Computed values

crystal; symmetry; case; theory; remark; result
boron monoarsenide; F-43m, cubic; oxygen on the arsenic sublattice at the As-core 90° Shockley partial dislocation, Burgers vector 1/6⟨112⟩, line along ⟨110⟩, glide plane (111), core structure: glide set, with the double-period reconstruction, one defect per 13.5 Å of line; dielectric-dependent r2SCAN hybrid on r2SCAN geometries; "the same calculation in r2SCAN missed its lab check in Si; includes the potential of a charged line, which depends on the cell; an electronic state is unsure"; defect–dislocation binding energy (>0 attractive), Fermi level 46% up the band gap, core charge -1, bulk charge 0 3.61 eV
gallium monoarsenide; F-43m, cubic; O on As's site at the Ga core of the perfect 60° dislocation, Burgers vector 1/2⟨110⟩, line along ⟨110⟩, glide plane (111), core structure: glide set, with a 5/7 ring and a single period, one defect per 16.0 Å of line; DFT-r2SCAN; "this method missed its lab check in Si; includes the potential of a charged line, which depends on the cell"; "segregation energy to the dislocation with EF at VBM + 0.16 eV, sign chosen so that positive means attraction 1.01 eV; segregation energy to the dislocation with EF at VBM + 0.72 eV, sign chosen so that positive means attraction 2.06 eV"
gold; Fm-3m, cubic; H interstitial at the 60° 1/2⟨110⟩ dislocation, 1/2⟨110⟩(111) slip system, dislocation line along ⟨110⟩, one defect every 8.7 Å along the dislocation; r2SCAN on PBEsol geometries; this method missed its lab check in other metals; defect–dislocation interaction energy, with attraction counted as positive 0.13 eV
AlSb; F-43m; Au on Al's site at the Sb core of the 30° Shockley partial, Burgers vector 1/6⟨112⟩, line along ⟨110⟩, glide plane (111), core structure: glide set, with its core atoms paired along the line, one defect per 17.5 Å of line; HSE06 on r2SCAN geometries; "the same calculation in r2SCAN missed its lab check in Si; includes the potential of a charged line, which depends on the cell"; "segregation energy to the dislocation with EF at VBM + 0.14 eV, sign chosen so that positive means attraction 1.13 eV; segregation energy to the dislocation with EF at VBM + 1.01 eV, sign chosen so that positive means attraction 0.71 eV"
GaN; P63mc; interstitial Li at the perfect basal screw dislocation, Burgers vector 1/3⟨11-20⟩, line along ⟨11-20⟩, core structure: shuffle set, in the middle of a six-membered ring, one defect per 12.7 Å of line; dielectric-dependent r2SCAN hybrid on r2SCAN geometries; the same calculation in r2SCAN missed its lab check in Si; defect–dislocation binding energy for q = +1, positive for attraction 0.19 eV
elemental tantalum; Im-3m, cubic; iron replacing tantalum at the pure edge (1/2)⟨111⟩ dislocation, 1/2⟨111⟩(110) slip system, dislocation line along ⟨112⟩, one defect every 8.0 Å along the dislocation; r2SCAN on PBEsol geometries; this method missed its lab check; defect–dislocation interaction energy, with attraction counted as positive 0.72 eV
elemental silicon; Fd-3m, cubic; Pd interstitial at the 90° Shockley partial dislocation, Burgers vector 1/6⟨112⟩, line along ⟨110⟩, glide plane (111), core structure: glide set, with the single-period reconstruction, one defect per 15.4 Å of line; HSE06 on r2SCAN geometries; "the same calculation in r2SCAN missed its lab check; the clean core has a lower form, which was corrected for"; defect–dislocation binding energy for q = 0, positive for attraction 0.85 eV
carborundum; F-43m, cubic; Cr_Si at the C-core Lomer edge dislocation, Burgers vector 1/2⟨110⟩, line along ⟨110⟩, glide plane (001), core structure: 5/7 ring, one defect per 12.3 Å of line; DFT-r2SCAN; "this method missed its lab check in Si; the crystal between the cell's cores is strongly sheared"; "segregation energy to the dislocation with EF at VBM + 0.34 eV, sign chosen so that positive means attraction 0.69 eV; segregation energy to the dislocation with EF at VBM + 1.66 eV, sign chosen so that positive means attraction 1.10 eV"
aluminium arsenide; F-43m, cubic; iron on the aluminum sublattice at the Al-core 90° Shockley partial dislocation, Burgers vector 1/6⟨112⟩, line along ⟨110⟩, glide plane (111), core structure: glide set, with the double-period reconstruction, one defect per 16.1 Å of line; DFT-r2SCAN; "this method missed its lab check in Si; includes the potential of a charged line, which depends on the cell"; "segregation energy to the dislocation with EF at VBM + 0.78 eV, sign chosen so that positive means attraction 0.92 eV; segregation energy to the dislocation with EF at VBM + 1.29 eV, sign chosen so that positive means attraction 0.26 eV"
germanium; Fd-3m, cubic; Ti interstitial at the 30° Shockley partial dislocation, Burgers vector 1/6⟨112⟩, line along ⟨110⟩, glide plane (111), core structure: glide set, with its core atoms paired along the line, one defect per 16.1 Å of line; dielectric-dependent r2SCAN hybrid on r2SCAN geometries; "the same calculation in r2SCAN missed its lab check in Si; an electronic state is unsure"; Eb to the dislocation (Eb > 0 attractive), EF at midgap, q_core = 0, q_bulk = +1 0.22 eV
indium monophosphide; F-43m, cubic; C_P substitutional defect at a 30° Shockley partial with In core, Burgers vector 1/6⟨112⟩, line along ⟨110⟩, glide plane (111), core structure: glide set, with its core atoms paired along the line, one defect per 16.7 Å of line; HSE06 on r2SCAN geometries; "the same calculation in r2SCAN missed its lab check in Si; includes the potential of a charged line, which depends on the cell"; "segregation energy to the dislocation with EF at VBM + 0.83 eV, sign chosen so that positive means attraction 0.72 eV; segregation energy to the dislocation with EF at VBM + 1.33 eV, sign chosen so that positive means attraction 0.04 eV"
columbium; Im-3m, cubic; helium interstitial at an edge dislocation with Burgers vector b = 1/2⟨111⟩, 1/2⟨111⟩(110) slip system, dislocation line along ⟨112⟩, one defect every 8.0 Å along the dislocation; RPBE on PBEsol geometries; the same calculation in r2SCAN missed its lab check in other metals; defect–dislocation interaction energy, with attraction counted as positive 0.60 eV